Simulation summary

With DFT-LDA, we obtain for rhombohedral Al7N2P5 in R3m (remark: doubtful: the gap is so narrow that the bands may be inverted) an orientationally averaged effective hole mass (harmonic average) of 0.390 m0.

Calculations on tetragonal BaAg2Ga2 in I4/mmm with WC yield an atomic volume of 23 Å³ per atom.